Calculated properties

DFT-HSE06 run on PbO, sheet finished: electron affinity = 1.78 eV
rSCAN run on GeGaSbTe4, two-dimensional structure, +1.2% equibiaxial in-plane strain (remark: doubtful) finished: electron affinity = 5.18 eV
HSE06@PBE run on gallium(II) selenide (GaSe), two-dimensional structure finished: electron affinity = 3.30 eV
DFT-PBE run on Bi2Te2S, two-dimensional structure, +4% equibiaxial in-plane strain finished: electron affinity = 5.10 eV